Computed values

Compound; Symmetry; System; Theory; Remark; Result
4H-SiC; P63mc; Be replacing Si paired with As replacing Si, most favourable atomic arrangement for each defect charge; DD-r²SCAN; not checked against measurements; "Ω_rel at q = 0 1.7 Å³; slope of the defect formation energy versus biaxial strain in the (001) plane (tensile positive) for charge state 0 -34 meV/%; lowest slope of formation energy vs. tensile strain among defect orientations, uniaxial stress along [100], charge 0 -27 meV/%; maximum ∂E_form/∂ε over orientations, uniaxial tension along [100] with lateral relaxation, charge state 0 -7 meV/%"
α-Al2O3; R-3c; Hf on Al's site next to Mg on Al's site, in its lowest form at each charge; HSE; not checked against measurements; "relaxation volume for q = -1, EF at the VBM 16.2 Å³; trace of the relaxation volume tensor for q = -1, EF at the CBM 8.0 Å³"
monoclinic HfO2; -; Mg replacing Hf paired with In replacing Hf, most favourable atomic arrangement for each defect charge; HSE; "the pair may not be bound; not checked against measurements"; "relaxation volume for q = -3, EF at the VBM 6.1 Å³; trace of the relaxation volume tensor for q = -3, EF at the CBM 6.0 Å³; slope of defect formation energy vs. (001) biaxial tensile strain, charge state -3, Fermi level at VBM -154 meV/%; dE_f/dε (uniaxial stress ∥ [100], tensile ε > 0, q = -3, EF = E_VBM) -146 meV/%"
Ta4N3; I4/mmm; H diffusing interstitially, rate-limiting transition state for 3D diffusion, H with 2 Ta and 2 N neighbors; r²SCAN; rough, from a coarse k-mesh; defect relaxation volume 4.7 Å³
c-BN; -; S replacing N paired with C replacing B, most favourable atomic arrangement for each defect charge; DD-r²SCAN; "the pair may not be bound; not checked against measurements"; "relaxation volume for q = +2, EF at the VBM 8.3 Å³; trace of the relaxation volume tensor for q = +2, EF at the CBM 9.6 Å³; slope of defect formation energy vs. (001) biaxial tensile strain, charge state +2, Fermi level at VBM -335 meV/%; dE_f/dε (uniaxial stress ∥ [110], tensile ε > 0, q = +2, EF = E_VBM) -169 meV/%"
hexagonal La2O3; P-3m1; H at an interstitial site paired with Hf replacing La, most favourable atomic arrangement for each defect charge; HSE; not checked against measurements; "Ω_rel at q = 0 2.2 Å³; slope of the defect formation energy versus biaxial strain in the (001) plane (tensile positive) for charge state 0 86 meV/%; lowest slope of formation energy vs. tensile strain among defect orientations, uniaxial stress along [100], charge 0 -14 meV/%; maximum ∂E_form/∂ε over orientations, uniaxial tension along [100] with lateral relaxation, charge state 0 29 meV/%"
ordered Hf0.5Zr0.5O2; Pc; W replacing Hf paired with Si replacing Hf, ordered alloy, lowest-energy configuration for each charge state; HSE; not checked against measurements; "relaxation volume for q = +1, EF at the VBM -2.7 Å³; trace of the relaxation volume tensor for q = +1, EF at the CBM -1.0 Å³"
wurtzite AlN; -; Mg replacing Al paired with Ge replacing Al, most favourable atomic arrangement for each defect charge; DD-r²SCAN; not checked against measurements; "Ω_rel at q = 0 4.9 Å³; slope of the defect formation energy versus biaxial strain in the (001) plane (tensile positive) for charge state 0 -106 meV/%; lowest slope of formation energy vs. tensile strain among defect orientations, uniaxial stress along [100], charge 0 -42 meV/%; maximum ∂E_form/∂ε over orientations, uniaxial tension along [100] with lateral relaxation, charge state 0 -35 meV/%"
hexagonal GaN; -; Be replacing Ga paired with As replacing N, most favourable atomic arrangement for each defect charge; HSE; not checked against measurements; "Ω_rel at q = 0 8.6 Å³; slope of the defect formation energy versus biaxial strain in the (001) plane (tensile positive) for charge state 0 -140 meV/%; lowest slope of formation energy vs. tensile strain among defect orientations, uniaxial stress along [100], charge 0 -58 meV/%; maximum ∂E_form/∂ε over orientations, uniaxial tension along [100] with lateral relaxation, charge state 0 -42 meV/%"
TaC; Fm-3m; S migration by the interstitial mechanism, at rest S takes a site of C and pushes that atom out, at the highest saddle for diffusion in three dimensions, S next to 4 C and 3 Ta; r²SCAN; rough, from a coarse k-mesh; defect relaxation volume 20.1 Å³
alpha-quartz GeO2; P3121; Al on Ge's site next to a vacancy of O, in its lowest form at each charge; r²SCAN; not checked against measurements; Ω_rel at q = 0 2.2 Å³
cubic GaP; -; Ga vacancy defect paired with Zn replacing Ga, in the most stable geometry along its diffusion pathway; r²SCAN; "the pair may not be bound; a rival form or path lies close; an unsure charge correction; not checked against measurements"; "relaxation volume for q = -4, EF at the VBM -10.6 Å³; trace of the relaxation volume tensor for q = -4, EF at the CBM 1.6 Å³"
baddeleyite (ZrO2); -; Sr replacing Zr paired with Al replacing Zr, most favourable atomic arrangement for each defect charge; DD-r²SCAN; not checked against measurements; "relaxation volume for q = -3, EF at the VBM 12.2 Å³; trace of the relaxation volume tensor for q = -3, EF at the CBM 11.3 Å³; slope of defect formation energy vs. (001) biaxial tensile strain, charge state -3, Fermi level at VBM -172 meV/%; dE_f/dε (uniaxial stress ∥ [100], tensile ε > 0, q = -3, EF = E_VBM) -191 meV/%"
TiAl; P4/mmm; Br at an interstitial site, preferred site, Br with 2 Al and 4 Ti as neighbors, host Al displaced from regular lattice positions; r²SCAN; "run without spin, though r2SCAN would give the crystal moments; rough, from a coarse k-mesh"; defect relaxation volume 29.9 Å³
TaB2; P6/mmm; Cl migration by the interstitial mechanism, at the highest saddle for diffusion within the (001) plane, Cl next to 2 B and 2 Ta; r²SCAN; "the real crystal is probably full of vacancies, unlike this ideal one; rough, from a coarse k-mesh"; defect relaxation volume 25.2 Å³
Si-I; -; Sn substitutional paired with an Au substitutional, most favourable atomic arrangement for each defect charge; DD-r²SCAN; the spin is unsure; "Ω_rel at q = 0 13.7 Å³; lower bound over defect orientations of the formation energy change per unit tensile biaxial strain in the (001) plane, defect charge 0 -168 meV/%; maximum dE_f/dε over defect orientations for biaxial tensile strain in the (001) plane, charge state 0 -77 meV/%; lowest slope of formation energy vs. tensile strain among defect orientations, uniaxial stress along [110], charge 0 -150 meV/%; maximum ∂E_form/∂ε over orientations, uniaxial tension along [110] with lateral relaxation, charge state 0 -2 meV/%"
zinc-blende ZnS; F-43m; Au replacing Zn, most favourable atomic arrangement for each defect charge; HSE; not checked against measurements; "Ω_rel at q = 0 5.3 Å³; lower bound over defect orientations of the formation energy change per unit tensile biaxial strain in the (001) plane, defect charge 0 -77 meV/%; maximum dE_f/dε over defect orientations for biaxial tensile strain in the (001) plane, charge state 0 8 meV/%; lowest slope of formation energy vs. tensile strain among defect orientations, uniaxial stress along [110], charge 0 -47 meV/%; maximum ∂E_form/∂ε over orientations, uniaxial tension along [110] with lateral relaxation, charge state 0 9 meV/%"
α-quartz SiO2; -; H at an interstitial site paired with Mg replacing Si, most favourable atomic arrangement for each defect charge; DD-r²SCAN; not checked against measurements; "relaxation volume for q = -1, EF at the VBM 18.8 Å³; trace of the relaxation volume tensor for q = -1, EF at the CBM -1.9 Å³; slope of defect formation energy vs. (001) biaxial tensile strain, charge state -1, Fermi level at VBM -112 meV/%; minimum ∂E_form/∂ε over orientations, uniaxial tension along [100] with lateral relaxation, charge state -1, Fermi level at Ev -75 meV/%; maximum strain derivative of the defect formation energy over orientations, uniaxial tension along [100], charge state -1, Fermi level at the VBM -2 meV/%"
cubic GaAs; -; H at an interstitial site paired with a Ga antisite on the As site, most favourable atomic arrangement for each defect charge; HSE; -; "Ω_rel at q = 0 12.1 Å³; lower bound over defect orientations of the formation energy change per unit tensile biaxial strain in the (001) plane, defect charge 0 -67 meV/%; maximum dE_f/dε over defect orientations for biaxial tensile strain in the (001) plane, charge state 0 -61 meV/%; lowest slope of formation energy vs. tensile strain among defect orientations, uniaxial stress along [110], charge 0 -56 meV/%; maximum ∂E_form/∂ε over orientations, uniaxial tension along [110] with lateral relaxation, charge state 0 -7 meV/%"
beta-Ga2O3; -; Sn replacing Ga paired with Ca replacing Ga, most favourable atomic arrangement for each defect charge; HSE; not checked against measurements; "relaxation volume for q = +1, EF at the VBM 19.0 Å³; trace of the relaxation volume tensor for q = +1, EF at the CBM 26.5 Å³"
zinc-blende GaSb; F-43m; interstitial Cl, in the lowest form on its migration path; r²SCAN; "a rival form or path lies close; not checked against measurements"; "relaxation volume for q = -1, EF at the VBM 24.0 Å³; trace of the relaxation volume tensor for q = -1, EF at the CBM 1.4 Å³"
zinc-blende InP; F-43m; Be on In's site next to O on P's site, in its lowest form at each charge; HSE; -; "Ω_rel at q = 0 -31.1 Å³; slope of the defect formation energy versus biaxial strain in the (001) plane (tensile positive) for charge state 0 125 meV/%; lowest slope of formation energy vs. tensile strain among defect orientations, uniaxial stress along [110], charge 0 18 meV/%; maximum ∂E_form/∂ε over orientations, uniaxial tension along [110] with lateral relaxation, charge state 0 106 meV/%"
cubic BAs; F-43m; Hf at an interstitial site, in the most stable geometry along its diffusion pathway; GGA-PBEsol; not checked against measurements; "relaxation volume for q = +2, EF at the VBM 26.6 Å³; trace of the relaxation volume tensor for q = +2, EF at the CBM 24.4 Å³"
CuAu-I ordered In0.5Ga0.5As; -; Ga vacancy defect paired with S replacing As, ordered alloy, lowest-energy configuration for each charge state; DD-r²SCAN; not checked against measurements; "relaxation volume for q = -2, EF at the VBM -15.1 Å³; trace of the relaxation volume tensor for q = -2, EF at the CBM -47.0 Å³; slope of defect formation energy vs. (001) biaxial tensile strain, charge state -2, Fermi level at VBM 96 meV/%; strain coefficient of the formation energy (tension positive) for uniaxial loading along [100] of the tetragonal cell with free lateral relaxation, most negative or least positive over orientations, charge -2, Fermi level at EV 34 meV/%; maximum strain derivative of the defect formation energy over orientations, uniaxial tension along [100] of the tetragonal cell, charge state -2, Fermi level at the VBM 60 meV/%"